At the r2SCAN+U+rVV10 level, NH4Ni(HCO2)Cl2 (C2/c) shows an average frequency weighted by the N partial VDOS of 617 cm⁻¹, an average frequency weighted by the H partial VDOS of 1704 cm⁻¹, an average frequency weighted by the Ni partial VDOS of 187 cm⁻¹, an average frequency weighted by the C partial VDOS of 916 cm⁻¹, an average frequency weighted by the O partial VDOS of 498 cm⁻¹ and an average frequency weighted by the Cl partial VDOS of 175 cm⁻¹.